Computed values

HSE06 gives Y2UO6 [Immm] a calculated band gap of 3.09 eV.

r2SCAN predicts that AlCrIr2 [P4/mmm] has a calculated band gap of 0.00 eV.

r2SCAN gives CuPtRh6 [C2/m] a calculated band gap of 0.00 eV.

HSE06 predicts that MnNiCuTe3 [P21/m] has a calculated band gap of 0.00 eV.

HSE06 predicts that C12H16Br2 [P21/c] has a calculated band gap of 3.60 eV.

r2SCAN predicts that RbCm2F8 [C2/m] has a calculated band gap of 0.00 eV.

GW (G0W0 from r2SCAN) predicts that ZnCa2As2 [Cmc21] has a calculated band gap of 1.87 eV.

r2SCAN+rVV10 predicts that C14H11ClN4O2S [P-1] has a calculated band gap of 2.15 eV.